First-principles data

At the r²SCAN level, CoFe$_4$Sb$_4$ (I4/m) (remark: doubtful: it includes the strain energy of another functional's geometry) shows a Fe$_5$Sb$_4$–Co$_5$Sb$_4$ mixing energy (I4/m endmembers as reference) of -19.74 meV per atom.